When interstitial Y in amorphous Ta40W35Si25 (largest interstitial voids as initial sites, relaxed, arithmetic mean over sites) is calculated with r2SCAN (remark: a learned potential made the glass), the QTAIM charge of Y at the saddle point of the hop with the smallest migration barrier is 1.28 e, the atomic volume of Y from Bader analysis, saddle point of the easiest hop is 14.0 Å3, the m_Y at the transition state (TS) of the lowest-barrier hop is 0 μ_B and the dNN(Y) at the saddle point of the lowest-barrier hop is 2.62 angstrom.
When vacancy-mediated migration of Y in hexagonal Ti2AlC (#194) (substitutional on the Al site, paired with V_Al) is calculated with r2SCAN, the Bader charge of Y in the lowest-energy configuration is 0.76 e, the Y magnetic moment in the lowest-energy configuration is 0 μ_B, the ground-state relaxation volume is 9.0 Å3, the d_min(Y-Ti) in the lowest-energy configuration is 2.95 angstrom and the d_min(Y-Al) in the lowest-energy configuration is 3.13 angstrom.
We ran r2SCAN on F on O's site next to Y on Zr's site in ZrSiO4 (I41/amd) (charge 0, atom: Y with 7 O at 2.16 to 2.40 Å and 1 F at 2.33 Å, part of the defect) and found that its ground-state Bader charge of Y is 2.30 e.
We ran r2SCAN on vacancy-mediated migration of Y in cubic Au (#225) (substitutional on the Au site, paired with V_Au) and found that its Bader charge of Y in the lowest-energy configuration is 1.84 e, its Y magnetic moment in the lowest-energy configuration is 0 μ_B, its ground-state relaxation volume is 1.7 Å3 and its d_min(Y-Au) in the lowest-energy configuration is 2.95 angstrom.
When Y migration by the vacancy mechanism in Ru (P63/mmc) (on Ru's site, paired with a vacancy of Ru) is calculated with r2SCAN, the Bader charge of Y in the lowest-energy configuration is 1.51 e, the Y magnetic moment in the lowest-energy configuration is 0 μ_B, the ground-state relaxation volume is 5.1 Å3 and the d_min(Y-Ru) in the lowest-energy configuration is 2.61 angstrom.